[GGA-PBE] N4Sn2Ti (I-42d): atomic volume = 14.8 Å³/atom
[r²SCAN] LaO3Y (P-3m1), +1% biaxial strain in the (10-10) plane, other dimensions held: minimum optical phonon frequency ω_min at the Γ point (imaginary modes negative) = 66.25 1/cm